Simulation summary

| compound | case | theory | remark | result |
|---|---|---|---|---|
| pristine am-Al<sub>2</sub>O<sub>3</sub> surface | Cl atom (in Cl3Hf; bonded to Hf; Cl-Hf 2.35 Å) of reacted HfCl4 (split into Cl3Hf (on Al and O) and Cl (on Al)), surface coverage 0.90 nm⁻² | r2SCAN ΔSCF on r2SCAN+rVV10 geometries | not checked against measurements; one small patch, and a learned potential made the glass; other products may be lower | Cl 2p3/2 BE shift (reference: Cl attached to Hf in HfCl<sub>4</sub> vapor) -1.14 eV; initial-state part of BE(Cl 2p3/2) − BE(2p3/2 of Hf-bonded Cl in HfCl<sub>4</sub> gas) -0.29 eV; screening term in ΔE<sub>B</sub>(Cl 2p3/2) relative to Hf-bound Cl in HfCl<sub>4</sub>(g) -0.85 eV |
| F interstitial at a (131) twin boundary in C54-phase TiSi<sub>2</sub> | coverage of 1.37 solute atoms per nm², with c the longest axis and a the shortest | PBEsol + Landauer transport | the same calculation in r2SCAN missed its lab check on pure metals' clean boundaries; may not be converged | change in specific resistance relative to the clean grain boundary -0.050 fΩ m²; areal resistance 1.87 fΩ m²; electron reflection coefficient R (mean) 53.8 %; G/A (Landauer) 0.2882 ×10¹⁵ S/m² |
| CH<sub>2</sub>OH surface species on a NiSi<sub>2</sub>(111) slab with silicon termination | - | rev-vdW-DF2 | - | Bader charge on the adsorbate (net) -0.58 e; adsorption-induced work function shift Δφ for a surface area of 1.15 nm² per adsorbate 0.10 eV; largest harmonic frequency of the adsorbed species 3524 cm-1 |
| bare amorphous HfO2 | reaction Hf(NEtMe)4 → Hf(NEtMe)3* + NEtMe* (Hf(NEtMe)4 = tetrakis(ethylmethylamido)hafnium), 1.19 nm² cell | ωB97M-V//r2SCAN+rVV10 | r2SCAN+rVV10 missed its lab check on barriers; crowded by its periodic images; one patch of a glass that a learned potential made | transition-state energy relative to the separated reactants -3.63 eV |